Q: What does HSE06 on r2SCAN geometries give for 4H-SiC (P63mc) with O on 2.78% of the Si sites (1.3×10²¹ cm⁻³) (periodic array of neutral dopants, site beside 4 C (hexagonal), at the undoped r2SCAN lattice, site symmetry m, no spin-orbit coupling) (remark: not checked against measurements; another form is close in energy, and other methods may prefer it)?
A: The calculated majority-spin in-gap impurity band centroid above the valence band edge is 0.39 eV, the calculated onset of the in-gap majority-spin impurity band (VBM set to zero) is 0.21 eV, the calculated E_top − E_VBM of the majority-spin in-gap impurity band is 0.69 eV, the electron filling of the in-gap majority-spin dopant band is 100 %, the weight of the majority-spin in-gap impurity states on the O site is 18 % and the contribution from the neighbours of O to the impurity band in the band gap (majority spin) is 45 %.

Q: What does LAK on r2SCAN geometries give for MgZnO₂(Pmc21):Mo_Zn 12.5%, 2.6×10²¹ cm⁻³ (ordered alloy, periodic array of neutral dopants, at the undoped r2SCAN lattice, site symmetry m, no spin-orbit coupling) (remark: not checked against measurements; the host is distorted throughout the cell; another form is close in energy, and other methods may prefer it; the valence band edge is ill-defined)?
A: The calculated majority-spin in-gap impurity band centroid above the valence band edge is 1.85 eV, the calculated onset of the in-gap majority-spin impurity band (VBM set to zero) is 1.25 eV, the calculated E_top − E_VBM of the majority-spin in-gap impurity band is 2.06 eV, the electron filling of the in-gap majority-spin dopant band is 100 %, the weight of the majority-spin in-gap impurity states on the Mo site is 53 % and the contribution from the neighbours of Mo to the impurity band in the band gap (majority spin) is 12 %.